PET-MAD-S 1.6 (machine-learned potential) run on tetragonal Pb2Cl5F (space group I4mm) (remark: doubtful: the cell and its end members may not have kept one structure) finished: alloy formation enthalpy from the Fm-3m parent compounds PbF3 and PbCl3 = -2.005 meV/atom
PET-MAD-S 1.6 (machine-learned potential) run on Pb2ClF5 (space group I4mm) (remark: doubtful: the cell and its end members may not have kept one structure) finished: alloy formation enthalpy from the Fm-3m parent compounds PbF3 and PbCl3 = 1.039 meV/atom